DFT results

gaseous Ta(O)H2⁺, singlet, cation of: dihydridooxotantalum by ωB97X-D3(BJ) -> ZPE correction 0.439 eV
intermediate formed when MoOCl₄ undergoes gas-phase ligand exchange with BH₃ to yield MoH(O)Cl₃ and BH₂Cl, on the singlet surface, new bonds made with the old ones still present by PW6B95-D3(BJ)//ωB97X-D3(BJ) (remark: not checked against measurements) -> enthalpy relative to the separated reactants at 298 K -75.9 kJ mol⁻¹
α-cristobalite SiO₂(101) at a single-silanol coverage of 4.9 groups/nm², etch step (*O)3Si(CH3) + H2O(g) → (*O)2Si(CH3)(OH) + *OH (H2O breaking the Si-O back bond), lateral cell size: 1.63 nm² by HSE06-D3(BJ)//r²SCAN+rVV10 (remark: r2SCAN+rVV10 missed its lab check on barriers) -> activation barrier relative to the adsorbed reactants 2.09 eV, energy of the transition state with respect to the infinitely separated reactants 1.52 eV, energy barrier for the reverse reaction 1.51 eV
the aqueous oxidation of the Si-H bond of SiHF2-H by HO2⁻, 3 further explicit waters, etchant at 1 mol/L, multistep oxidation by DLPNO-CCSD(T)/CBS//B3LYP-D4 plus ωB97M-V/SMD solvation (remark: this method missed its lab check) -> Gibbs energy change ΔG for forming the prereaction complex from the separated reactants at 25 °C 20.4 kJ mol⁻¹, free energy of intermediate 1 (adduct) at 25 °C with respect to the separated reactants -48.5 kJ mol⁻¹, Gibbs free energy of the second intermediate (adduct) relative to the separated reactants at 25 °C 17.2 kJ mol⁻¹, Gibbs energy of the third transition state relative to the separated reactants (Si-O forms and Si-O breaks, 25 °C) 32.4 kJ/mol, Gibbs energy ΔG at 25 °C of the third intermediate (an adduct) referenced to infinitely separated reactants 8.7 kJ mol⁻¹, Gibbs free energy of the fourth transition state (4 H transfers) relative to the separated reactants at 25 °C 33.7 kJ mol⁻¹
the gas-phase reaction Rh(cod)Cp → Rh(cyclo[CH2CH2CHCHCH2CHCHCH]) + CpH, cod: 1,5-cyclooctadiene by r²SCAN-D4//PBE0-D3(BJ) (remark: the same calculation in ωB97M-V missed its lab check on main-group barriers; the saddle lies below the separated products) -> one-step enthalpy of activation, 298 K 309.7 kJ mol⁻¹
amorphous In-Ga-Zn-O (In:Ga:Zn = 1:3:6), O atom (bonded to 1 In, 1 Ga and 1 Zn; 3.88 Å from the defect) at an O vacancy (charge +2; the missing O was bonded to 2 In, 1 Ga and 1 Zn; nearest metals In at 2.0 Å, Zn at 2.2 Å, Ga at 2.3 Å, In at 2.7 Å and Zn at 3.3 Å) by LAK on r²SCAN geometries (remark: such values missed their lab check; a learned potential made the glass; includes a lasting rearrangement of the glass) -> ¹⁷O C_Q 5.76 MHz
removal of the CH₃C(CH₂)CHC(CH₂)CH₂ ligand from adsorbed Ru(CH₃C(CH₂)CHC(CH₂)CH₂) on Ru(101̄5) to form Ru* + CH₃C(CH₂)CHC(CH₂)CH₂* by harmonic transition-state theory on optB88-vdW//rev-vdW-DF2 (remark: the same calculation in rev-vdW-DF2 missed its lab check on barriers; an earlier saddle may be higher; no saddle, and the path may rise further) -> log10 of the forward rate constant in s⁻¹ at 200 °C 6.5, log10 of the forward rate constant in s⁻¹ at 300 °C 7.5, log10 of the forward rate constant in s⁻¹ at 400 °C 8.3, log10 of the site-normalized backward rate constant in s⁻¹ at unit coverages, 300 °C 6.5
beta-Si3N4 (space group P63/m), Mn on Si's site, net spin 2 μB at charge +1 and 3 μB at charge 0 by HSE06 (remark: such values missed their lab check) -> lattice relaxation energy in charge state +1, starting from the relaxed structure of charge state 0 0.74 eV, Huang–Rhys factor in charge state +1, starting from the geometry of charge state 0 10, effective vibrational energy ħΩ of the charge +1 state along the +1/0 configuration coordinate 63 meV, lattice relaxation energy in charge state 0, starting from the relaxed structure of charge state +1 0.84 eV, Huang–Rhys factor in charge state 0, starting from the geometry of charge state +1 11, effective vibrational energy ħΩ of the charge 0 state along the +1/0 configuration coordinate 65 meV
Si₂N₂O/Si(001) interface, Si dangling bond (backed by three Si, a centre of the Pb family) near the interface, 0.9 Å from interface 1 on the Si side by HSE06 (remark: one site in one model; this method failed its lab check) -> vertical transition level relative to the Si valence band maximum, q = 0 → -1 1.35 eV, lattice relaxation energy following the vertical 0 → -1 transition 0.25 eV, vertical transition level relative to the Si valence band maximum, q = -1 → 0 0.68 eV, lattice relaxation energy following the vertical -1 → 0 transition 0.42 eV, ΔQ = (Σ mi ΔR_i²)^½ between charge states 0 and -1 2.5 amu^½ Å
wurtzite AlN with Sc on 33.3% of the cation sites, (0001) film at -2% biaxial strain, one quasi-random Al32Sc16N48 cell by r2SCAN (remark: the same calculation in r2SCAN+rVV10 missed its lab check) -> optical dielectric constant normal to the c-axis 4.93, ε∞ parallel to c 5.14
polar orthorhombic (Pca21) ZrO₂ with Sc on 6.25% of the cation sites and compensating vacancies on 1.56% of the O sites, (111) thin film, in-plane biaxial strain -1%, one Zr₃₀Sc₂O₆₃ quasirandom supercell, homogeneous ferroelectric switching along the Pbcm path in which O²⁻ penetrates the cation planes by PBEsol (remark: the same calculation in r2SCAN+rVV10 missed its lab check; real films switch at far lower fields) -> ideal coercive field from the steepest point of the switching energy profile, forward 15.0 MV/cm, theoretical intrinsic coercivity from the steepest slope of the polarization-reversal path, backward 14.3 MV/cm
diffusion of subsurface O toward the Si-terminated CoSi₂(111) surface, 2.0 × 10¹⁴ O atoms/cm², migration from the most favorable site 2.58–5.16 Å deep to the most favorable one no deeper than 2.58 Å by r²SCAN+rVV10 on rescaled rev-vdW-DF2 geometries (remark: not checked against measurements; the thin clean slab is slightly more stable with its upper planes slid) -> overall ΔE‡ (no ZPE correction) 1.01 eV
GaAs, Sb-for-Ga substitution, neutral, defect concentration 1 × 10²⁰ cm⁻³ by HSE06 (partly with r²SCAN force constants) + T-matrix and Boltzmann transport (remark: the same calculation in r2SCAN missed its lab check; rough, as its electronic state depends on the k-points; the force constants are rough) -> average phonon-defect relaxation rate 1/τ at 0.5 THz, force-constant change only 1.3 ns⁻¹, average phonon-defect relaxation rate 1/τ at 1 THz, force-constant change only 250 ns⁻¹, average phonon-defect relaxation rate 1/τ at 1.5 THz, force-constant change only 180 ns⁻¹, average phonon-defect relaxation rate 1/τ at 2 THz, force-constant change only 100 ns⁻¹, average phonon-defect relaxation rate 1/τ at 3 THz, force-constant change only 55 ns⁻¹, average phonon-defect relaxation rate 1/τ at 4 THz, force-constant change only 7.8 ns⁻¹
amorphous In-Ga-Zn-O (In:Ga:Zn = 1:1:4), O atom (bonded to 1 Ga and 3 Zn; 3.56 Å from the defect) at interstitial H (charge +1; as a hydroxyl; nearest metals Ga at 2.5 Å, Zn at 2.5 Å, Zn at 2.5 Å, Zn at 2.6 Å and Zn at 2.9 Å) by r2SCAN (remark: such values missed their lab check; a learned potential made the glass) -> ¹⁷O C_Q -3.22 MHz, asymmetry ηQ of the quadrupole coupling tensor 0.50
gaseous 1,3,5-C6H3F3, name: 1,3,5-trifluorobenzene by ωB97M-V//ωB97X-D3(BJ) -> ionisation energy (vertical) 9.77 eV, adiabatic ionization potential 9.45 eV
H loss from C₆H₆* to give H* and cyclic CCHCHCHCHCH* on Mo(321) by rev-vdW-DF2 (remark: not checked against measurements) -> reaction energy relative to isolated adsorbed species, without coadsorbate interactions -0.19 eV
4-cation-layer unsupported (101) slab of anatase TiO₂ (space group I41/amd), pristine surfaces, 2D lattice optimized, areas of the initial as-cut cell by HSE06 on r²SCAN+rVV10 geometries (remark: not checked against measurements) -> surface formation energy (mean of both faces) 0.6 J m-2, absolute value of the vacuum-level discontinuity across the film 0.00 eV
amorphous In-Ga-Zn-O (In:Ga:Zn = 5:1:6), O atom (bonded to 1 In, 1 Ga and 2 Zn; 3.29 Å from the defect) at an O vacancy holding one H (charge +1; as H on metal; the missing O was bonded to 1 In and 3 Zn; nearest metals Zn at 1.8 Å, In at 2.1 Å, Zn at 2.4 Å, Zn at 2.4 Å and In at 3.6 Å) by r2SCAN (remark: not checked against measurements; a learned potential made the glass; without the cell's charged background, about 0.2 eV higher per unit of positive charge; with the core hole its sign may differ) -> O 1s binding energy shift in the initial-state approximation, relative to the O mean in the pristine film 0.25 eV, initial-state contribution to the O 1s binding energy shift, referenced to the same atom with no defect present 0.06 eV
GaN(0001), with OH on three in four of the top Ga atoms and H2O on the rest, reaction O-H* + Hf(NMe2)4 → O-Hf(NMe2)3* + HNMe2 (first ligand exchange), 1.05 nm² simulation cell by transition-state theory on rev-vdW-DF2//r²SCAN+rVV10 (remark: r2SCAN+rVV10 missed its lab check on barriers; a barrierless path may exist; a lower path may exist; the polar slab has an unscreened field) -> log k (base 10, s⁻¹) referenced to the adsorbed state, T = 100 °C 8.6, log k (base 10, s⁻¹) referenced to the adsorbed state, T = 200 °C 9.5, log k (base 10, s⁻¹) referenced to the adsorbed state, T = 300 °C 10.1, log k (base 10, s⁻¹) referenced to the adsorbed state, T = 400 °C 10.5
c-In₂O₃, H interstitial adjacent to an In vacancy, charge -2, C1 symmetry, local vibrational mode: the 3rd highest of 3, a bend or wag of H across its bond to O by r2SCAN -> harmonic vibrational frequency 784 cm-1, harmonic frequency ω with an O atom 0.99 Å away from the defect's H labeled as ¹⁸O instead of ¹⁶O 779 cm-1
hydroxylated m-ZrO₂(1̄11) (4.5 bridging OH/nm²) after adsorption of 4.5 HF/nm², in-plane supercell area: 1.33 nm2 by r²SCAN+rVV10 (remark: a rebuilt layer, which a real surface needn't reach; from a provisional projection) -> initial-state average ICOHP of the back bonds to O left unbroken, for surface Zr that gains 1 added F neighbors -3.93 eV, back-bond strength as mean ICOHP after modification, intact Zr–O bonds of surface Zr bonded to 1 added F -3.93 eV
(Al, V) co-doped rutile TiO₂ with 1 Al and 1 V on Ti sites in 8 formula units, most stable ordering identified (P1), optimized at zero stress, undistorted rutile axes labeled so that a ≤ b by PBEsol (remark: not checked against measurements) -> unit cell parameter a 4.582 Å, lattice parameter b 4.585 Å, c lattice parameter 2.917 Å, cell volume divided by the number of formula units 30.64 Å3, largest cell-angle deviation Δθ_max from 90° 1.0 deg
triclinic IrTe₂, r²SCAN geometry, a < b < c setting by LAK + Boltzmann transport with a constant relaxation time (remark: the same calculation in r2SCAN missed its lab check on Hall coefficients for a constant mean free path; without dispersion, so weakly bound layers or chains may lie too far apart; the mean Hall coefficient's sign depends on the scattering that is assumed; so anisotropic that a polycrystal's value can lie far from the mean) -> ordinary ⟨RH⟩ (295 K, B → 0, orientation average) 0.252 ×10⁻¹⁰ m³/C
low-density a-InGaZnO₄ (ρ = 5.53 g/cm³), O atom (bonded to 2 In, 1 Ga and 1 Zn; 3.28 Å from the defect) at an O vacancy holding one H (charge -1; as H on metal; the missing O was bonded to 3 In and 1 Ga; nearest metals Ga at 2.0 Å, In at 2.2 Å, In at 2.3 Å, In at 2.7 Å and In at 3.0 Å) by LAK on r²SCAN geometries (remark: such values missed their lab check; a learned potential made the glass; metals trap two of the electrons, and in HSE06 such forms are almost never as stable as charge +1) -> ¹⁷O C_Q 2.80 MHz